{"compound": "SrMg30FeO32", "space_group": "P4/mmm", "method": "r2SCAN+U", "on-site magnetic moment m_Fe [μ_B]": 3.32}
{"compound": "TlPa2S5", "space_group": "I4/mcm, no. 140", "method": "r2SCAN+rVV10", "on-site magnetic moment m_Pa [μ_B]": 0.40}
{"compound": "Na3Ce3TiS8", "space_group": "R-3m, no. 166", "method": "r2SCAN", "on-site magnetic moment m_Ce [μ_B]": 0.95, "on-site magnetic moment m_Ti [μ_B]": 0.10}
{"compound": "MnPt2Zn6", "space_group": "C2/m, no. 12", "method": "r2SCAN", "on-site magnetic moment m_Mn [μ_B]": 3.98, "on-site magnetic moment m_Pt [μ_B]": 0.13}
{"compound": "Ni3Sb", "space_group": "Pm-3m, no. 221", "method": "r2SCAN", "on-site magnetic moment m_Ni [μ_B]": 0.13}
{"compound": "BaCd2CoF8", "space_group": "P2/m, no. 10", "method": "r2SCAN+U", "on-site magnetic moment m_Co [μ_B]": 2.66}
{"compound": "BaCu4O4", "space_group": "P4/nbm", "method": "r2SCAN", "on-site magnetic moment m_O [μ_B]": 0.14}
{"compound": "MgRuPt6", "space_group": "C2/m, no. 12", "method": "r2SCAN", "on-site magnetic moment m_Ru [μ_B]": 1.60}
{"compound": "Cs2LiPuCl6", "space_group": "Fm-3m, no. 225", "method": "r2SCAN+U", "on-site magnetic moment m_Pu [μ_B]": 4.70}
{"compound": "K2NpF8", "space_group": "I4/mmm, no. 139", "method": "r2SCAN+U", "on-site magnetic moment m_Np [μ_B]": 0.96}
{"compound": "Li5VO4F", "space_group": "Cc", "method": "r2SCAN+U", "on-site magnetic moment m_V [μ_B]": 0.72}
{"compound": "PbFeIn2O6", "space_group": "R3, no. 146", "method": "r2SCAN+U", "on-site magnetic moment m_Pb [μ_B]": -0.10, "on-site magnetic moment m_Fe [μ_B]": 3.95}